With r²SCAN, we obtain for a near-interface Si dangling bond with three C back-bonds at SiO2/4H-SiC(11-20) (depth 0.8 Å in 4H-SiC, interface 1) (remark: one site in one model; the same calculation in HSE06 failed its lab check) an ε(+1/0) − E_VBM, 4H-SiC of 1.11 eV and an ε(0/-1) − E_VBM, 4H-SiC of 2.42 eV.